Q: What does DFT-r2SCAN give for Hf2ZrN2 (space group R3m, #160)?
A: The volume per atom is 14.2 A^3/atom.

Task: estimate the MACE-MPA-0 (machine-learned potential) result for Cs2TaBr2Cl2I2 (space group Fmmm, #69).
Answer: volume per atom 41.3 A^3/atom

Task: estimate the DFT-PBEsol result for Mg2TaPd9 (space group P4/mmm, #123).
Answer: volume per atom 14.9 A^3/atom

Q: What does DFT-r2SCAN give for CaPd2NiGa4 (space group R-3m)?
A: The volume per atom is 17.0 A^3/atom.

Task: estimate the DFT-PBEsol result for ZnGa2Po2Te2 (space group C2).
Answer: volume per atom 30.9 A^3/atom

Q: What does DFT-PBEsol give for U2Pt2In (space group P42/mnm)?
A: The volume per atom is 20.5 A^3/atom.

Q: What does DFT-r2SCAN give for ordered Zr1.25Ti0.75O (space group Cm, #8)?
A: The volume per atom is 14.7 A^3/atom.

Task: estimate the PET-MAD-S 1.6 (machine-learned potential) result for CsSnBi (space group P63mc).
Answer: volume per atom 44.1 A^3/atom

Task: estimate the MACE-MPA-0 (machine-learned potential) result for Nb4VMn5 (space group P4/mmm).
Answer: volume per atom 14.0 A^3/atom

Task: estimate the PET-OMAD-S (machine-learned potential) result for Pt2AuCu2Pd3 (space group C2/m, #12).
Answer: volume per atom 14.3 A^3/atom

Task: estimate the PET-OMat-S (machine-learned potential) result for La4FeRuRh2Ge8 (space group Cm, #8).
Answer: volume per atom 20.5 A^3/atom

Q: What does PET-MAD-S 1.6 (machine-learned potential) give for Rb2Be8As5P (space group P2/m, #10)?
A: The volume per atom is 17.5 A^3/atom.

Task: estimate the DFT-r2SCAN result for Cu2CdSnS4 (space group Fmm2).
Answer: volume per atom 21.2 A^3/atom

Q: What does PET-OMat-S (machine-learned potential) give for In4Al3GaN2As6 (space group Cm, #8)?
A: The volume per atom is 22.5 A^3/atom.

Q: What does rigid-ion Morse (force field) give for Ba2Co3O5 (space group Immm, #71) (remark: doubtful: it relaxed to a cell whose proportions differ from the given one's by over 8%)?
A: The volume per atom is 14.4 A^3/atom.

Task: estimate the DFT-PBEsol result for ordered Al1.5Ga2.5C3 (space group Pm, #6) (remark: doubtful: two programs disagree under PBEsol).
Answer: volume per atom 11.9 A^3/atom

Q: What does MACE-MPA-0 (machine-learned potential) give for Mn2Sn3O8 (space group C2/m, #12)?
A: The volume per atom is 13.5 A^3/atom.

Task: estimate the DFT-PBEsol result for CsRb2CdF5 (space group Immm, #71).
Answer: volume per atom 20.7 A^3/atom

Q: What does DFT-r2SCAN give for ZnBa2CuO4 (space group P4/mmm)?
A: The volume per atom is 17.5 A^3/atom.

Q: What does DFT-PBEsol give for V2Pd (space group Fmmm, #69)?
A: The volume per atom is 13.7 A^3/atom.

Task: estimate the PET-OMat-S (machine-learned potential) result for MgLaPd2Zn (space group I-4m2, #119).
Answer: volume per atom 20.7 A^3/atom

Task: estimate the DFT-r2SCAN result for MgScZr2 (space group Pmm2, #25).
Answer: volume per atom 23.4 A^3/atom

Q: What does DFT-HSE06 give for Ir4P3N5 (space group P1, #1)?
A: The volume per atom is 11.2 A^3/atom.

Task: estimate the DFT-PBEsol result for In6PAs5 (space group Cm, #8).
Answer: volume per atom 27.8 A^3/atom